Crystal & Symmetry & Case & Method & Remark & Result \\
\hline
hexagonal In1 Lu1 Pd1 & P-62m, hexagonal & biaxially strained by +1% in the (0001) plane & PBEsol & doubtful & strain energy 1.920 meV/atom \\
ZrCl4 & P2/c & -1% uniaxial strain along [100] & optB88-vdW & - & strain energy 0.208 meV/atom; uniaxial stress (tension positive) -0.243 GPa \\
orthorhombic lithium metagermanate & Cmc2$_1$, orthorhombic & biaxially strained by +0.5% in the (010) plane & PBE & - & strain energy 0.238 meV/atom; average in-plane stress (tensile positive) 0.693 GPa \\
monoclinic As1 Ga6 P2 Sb3 & Pm, monoclinic & biaxially strained by -2.4% in the (001) plane & r2SCAN & - & strain energy 13.90 meV/atom; average in-plane stress (tensile positive) -3.865 GPa \\
cubic barium titanate & Pm-3m, cubic & biaxially strained by -0.8% in the (001) plane & rigid-ion Morse (force field) & - & strain energy 1.096 meV/atom; average in-plane stress (tensile positive) -1.730 GPa \\
stannite Cu2CdSnSe4 & I-42m & +3% biaxial strain in the (001) plane, other dimensions held & CHGNet 0.3.0 (machine-learned potential) & - & strain energy 12.72 meV/atom; average in-plane stress (tensile positive) 2.530 GPa \\
rhombohedral Bi3 Sb1 & R3m, rhombohedral & biaxially strained by +1% in the (0001) plane & PBEsol+D3(BJ) & - & strain energy 2.035 meV/atom; average in-plane stress (tensile positive) 0.846 GPa \\
monoclinic ordered Hf$_{0.5}$Zr$_{0.5}$O$_2$ & P2$_1$/m, monoclinic & biaxially strained by -1.5% in the (010) plane & PET-MAD-S 1.6 (machine-learned potential) & - & strain energy 5.006 meV/atom; average in-plane stress (tensile positive) -4.944 GPa \\
SnGeO2 & P4/nmm & -1.5% biaxial strain in the (001) plane & rev-vdW-DF2 & - & strain energy 4.877 meV/atom; average in-plane stress (tensile positive) -3.139 GPa \\
monoclinic ordered Ge$_{0.25}$Si$_{0.75}$ & Cm, monoclinic & biaxially strained by -1% in the (001) plane & Tersoff (force field) & - & strain energy 2.737 meV/atom; average in-plane stress (tensile positive) -2.142 GPa \\
C & Fd-3m & +4.5% uniaxial strain along [001] & PBE & - & strain energy 35.53 meV/atom; uniaxial stress (tension positive) 44.37 GPa \\
orthorhombic Ag1 Co1 Cu3 & Imm2, orthorhombic & -1.5% [010] uniaxial strain, lateral dimensions fixed & MACE-MPA-0 (machine-learned potential) & - & strain energy 1.405 meV/atom; uniaxial stress (tension positive) -2.308 GPa \\
Ge7Si5 & P3m1 & +1.5% biaxial strain in the (10-10) plane & PET-OMAD-S (machine-learned potential) & - & strain energy 4.691 meV/atom; average in-plane stress (tensile positive) 2.294 GPa \\
InGaSe2 & P3m1 & +3% uniaxial strain along [11-20] & rev-vdW-DF2 & - & strain energy 4.418 meV/atom; uniaxial stress (tension positive) 1.710 GPa \\
LaF3 & Pnma & -0.5% uniaxial strain along [100] & PBE & - & strain energy 0.093 meV/atom; uniaxial stress (tension positive) -0.460 GPa \\
monoclinic GST & Cm, monoclinic & biaxially strained by +2% in the (001) plane & SevenNet-l3i5 (machine-learned potential) & - & strain energy 5.404 meV/atom; average in-plane stress (tensile positive) 1.306 GPa \\
trigonal ordered Mg$_{0.25}$Zn$_{0.75}$Se & P3m1, trigonal & biaxially strained by +3% in the (0001) plane & PBEsol+D3(BJ) & - & strain energy 13.49 meV/atom; average in-plane stress (tensile positive) 2.995 GPa \\
CoNi3Si8 & Pmmm & +2.25% shear strain between [001] and [100] & GFN1-xTB (tight binding) & - & strain energy -0.034 meV/atom; shear stress τ 0.024 GPa \\
ZrN & P63/mmc & +1.5% biaxial strain in the (0001) plane & PET-OMAD-S (machine-learned potential) & - & strain energy 8.120 meV/atom; average in-plane stress (tensile positive) 7.364 GPa \\
trigonal Au1 Co2 Cu3 Sn6 & P312, trigonal & uniaxial [11-20] strain of +2.4% & PBEsol & doubtful & strain energy 3.117 meV/atom \\
cubic Mo1 O6 Sr2 Zn1 & Fm-3m, cubic & uniaxial [001] strain of -1% & PBE & - & strain energy 0.654 meV/atom; uniaxial stress (tension positive) -1.450 GPa \\
cubic titanium dioxide & Fd-3m, cubic & biaxially strained by +1.5% in the (001) plane & PBE & - & strain energy 2.035 meV/atom; average in-plane stress (tensile positive) 0.923 GPa \\
rhombohedral GST124 & R3m, rhombohedral & sheared by +1.8% between the [1-100] and [11-20] axes & rev-vdW-DF2 & - & strain energy 0.901 meV/atom; shear stress τ 0.514 GPa \\
cubic Ca1 Ge1 Mg1 & F-43m, cubic & (111) biaxial strain, ε$_∥$ = -3%, ε$_⊥$ = 0 & r2SCAN & - & strain energy 17.54 meV/atom; average in-plane stress (tensile positive) -3.722 GPa \\